Simulation summary

r2SCAN gives the 90° partial dislocation of Shockley type in BP (boron phosphide) in F4̄3m, no. 216 (Burgers vector 1/6⟨112⟩, line along ⟨110⟩, glide plane (111), core structure: glide set, with the single-period reconstruction, dipole array with cores 16 Å apart) (remark: not checked against measurements; the cell has little or no gap, so it may not be converged) a length of the shortest boron-phosphorus bond at the B core of 1.90 angstrom, a longest B–P bond length in the B dislocation core of 2.06 angstrom and a d(B-B) at the B core of 1.88 angstrom.